{"compound": "Y-Cu-In compound YCu4In", "space_group": "F-43m", "system": "(111) slab, In termination above Cu and, on the other side, 3 Cu termination above Y", "method": "DFT-r2SCAN", "surface energy γ̄ (mean of top and bottom surfaces) [J/m²]": 1.62, "isotropic part of the mean tensile surface stress [N/m]": 1.1}
{"compound": "niobium sulfide Nb3S5", "space_group": "P1", "system": "(10-1) slab, 5 S termination above 5 Nb, 5 S and Nb and, on the other side, Nb termination above 5 S", "method": "DFT-r2SCAN", "surface energy γ̄ (mean of top and bottom surfaces) [J/m²]": 0.65, "isotropic part of the mean tensile surface stress [N/m]": 0.1}
{"compound": "VO3", "space_group": "C2/m", "system": "(001) surface, ending in 2 O over 2 V and, on the other side, ending in O over O", "method": "r²SCAN+rVV10", "surface energy γ̄ (mean of top and bottom surfaces) [J/m²]": 0.072, "cleavage energy [meV/Å²]": 9.0, "isotropic part of the mean tensile surface stress [N/m]": 0.1}
{"compound": "calcium indium antimonide Ca11InSb9", "space_group": "Iba2", "system": "(101) slab, Sb termination above CaSb and, on the other side, Ca termination above Ca and Sb", "method": "r²SCAN+rVV10", "surface energy γ̄ (mean of top and bottom surfaces) [J/m²]": 0.83, "isotropic part of the mean tensile surface stress [N/m]": 0.6}
{"compound": "Ti-Ru-Al compound Ti6Ru7Al16", "space_group": "Fm-3m", "system": "(100) slab, Ti4Ru3 termination above 4 Al and, on the other side, 4 Al termination above 4 Al and Ti", "method": "DFT-r2SCAN", "surface energy γ̄ (mean of top and bottom surfaces) [J/m²]": 2.08, "isotropic part of the mean tensile surface stress [N/m]": 1.7}
{"compound": "filled skutterudite ThRu4P12", "system": "(211) slab, P termination above ThRu2 and, on the other side, P termination above P, P, P and Ru2P2", "method": "DFT-r2SCAN", "surface energy γ̄ (mean of top and bottom surfaces) [J/m²]": 1.82, "isotropic part of the mean tensile surface stress [N/m]": 0.3}
{"compound": "Nd-Pt-Sn compound NdPtSn", "space_group": "P-62m", "system": "(11-21) slab, PtSn termination above Nd and, on the other side, 2 Pt termination above 2 Nd", "method": "DFT-r2SCAN", "surface energy γ̄ (mean of top and bottom surfaces) [J/m²]": 1.05, "isotropic part of the mean tensile surface stress [N/m]": 1.6}
{"compound": "Ge3 Ir4 Si1", "space_group": "Pm", "system": "(100) slab, a half layer of Ge termination above 2 Ir and Ge and, on the other side, a half layer of Ge termination above Ge, 2 Ir and Si", "method": "DFT-r2SCAN", "surface energy γ̄ (mean of top and bottom surfaces) [J/m²]": 2.07, "isotropic part of the mean tensile surface stress [N/m]": 2.0}
{"compound": "Cu3 O11 V2", "space_group": "C2/m", "system": "(001) slab, a half layer of O termination above O, 3 Cu, O, O, 2 O, V and O and, on the other side, a half layer of O termination above 2 O, V and O", "method": "DFT-r2SCAN", "surface energy γ̄ (mean of top and bottom surfaces) [J/m²]": 0.57, "isotropic part of the mean tensile surface stress [N/m]": -0.4}
{"compound": "As3 Sb1 Se6", "space_group": "P21/m", "system": "(10-1) slab, Se termination above Sb, Se and AsSe and, on the other side, Se termination above As, Se and As", "method": "r²SCAN+rVV10", "surface energy γ̄ (mean of top and bottom surfaces) [J/m²]": 0.26, "unoccupied surface-state position below the conduction band edge [eV]": 0.13, "isotropic part of the mean tensile surface stress [N/m]": 0.4}
{"compound": "Cu3 Se2 Te2 V1", "space_group": "Cmm2", "system": "(021) slab, 3 Cu termination above Se and, on the other side, V termination above Se", "method": "DFT-r2SCAN", "surface energy γ̄ (mean of top and bottom surfaces) [J/m²]": 0.58, "isotropic part of the mean tensile surface stress [N/m]": 0.2}
{"compound": "lanthanum tin oxide La5Sn3O", "space_group": "I4/mcm", "system": "(001) slab, 2 La termination above SnO and, on the other side, LaSn2 termination above 2 La", "method": "DFT-r2SCAN", "surface energy γ̄ (mean of top and bottom surfaces) [J/m²]": 1.06, "isotropic part of the mean tensile surface stress [N/m]": 1.7}
{"compound": "Er-Ag-Pb compound ErAgPb", "space_group": "P-62m", "system": "(11-21) slab, a half layer of AgPb termination above Er and, on the other side, a half layer of AgPb termination above 2 Pb", "method": "DFT-r2SCAN", "surface energy γ̄ (mean of top and bottom surfaces) [J/m²]": 1.04, "isotropic part of the mean tensile surface stress [N/m]": 1.0}
{"compound": "Sr-Ga compound SrGa4", "space_group": "I4/mmm", "system": "(001) slab, Sr termination above Ga and, on the other side, Ga termination above 2 Ga", "method": "DFT-r2SCAN", "surface energy γ̄ (mean of top and bottom surfaces) [J/m²]": 0.97, "isotropic part of the mean tensile surface stress [N/m]": -0.1}
{"compound": "As1 La2 O2 Sb1 Zn2", "space_group": "P4mm", "system": "(001) slab, a half layer of Sb termination above 2 Zn and, on the other side, a half layer of Sb termination above La", "method": "DFT-r2SCAN", "surface energy γ̄ (mean of top and bottom surfaces) [J/m²]": 1.11, "isotropic part of the mean tensile surface stress [N/m]": 1.4}
{"compound": "Co1 Ga2 Mn1 Rh2 Ti2", "space_group": "P-4m2", "system": "(100) slab, TiMnRhGa termination above TiCoRhGa and, on the other side, TiCoRhGa termination above TiMnRhGa", "method": "DFT-r2SCAN", "surface energy γ̄ (mean of top and bottom surfaces) [J/m²]": 1.98, "isotropic part of the mean tensile surface stress [N/m]": 2.4}